Calculated properties

We ran r²SCAN+U on SrCaCuO3 (Imm2) and found that its enthalpy of formation is -2.40 eV atom⁻¹.
When MgMo₃S₄ (P1̄) is calculated with HSE06, the calculated bandgap energy is 1.86 eV.
When Ca₃MoO₆(110) (P2₁/c) is calculated with r²SCAN, the specific surface energy is 1.09 J m-2.
When AuAlTe2 (I-42d) is calculated with r²SCAN+rVV10, the total magnetic moment per atom is 0.00 μB/atom.
We ran r²SCAN+rVV10 on ordered Hf₀.₅Zr₀.₅S (R3̄m) and found that its total magnetic moment per atom is 0.00 μB/atom.
We ran r²SCAN+rVV10 on Nd₄AsTe₃ (C2/m) (remark: 4f levels left out) and found that its calculated bandgap energy is 0.00 eV.
We ran r²SCAN on Ag₂HgGeS₄ (Pc) and found that its K0 is 57 GPa.
We ran r²SCAN on Tb₂MnSe₄ (Fd3̄m) (remark: with a line 84% as strong at 187 cm⁻¹) and found that its ν of the most intense IR absorption is 125 cm⁻¹.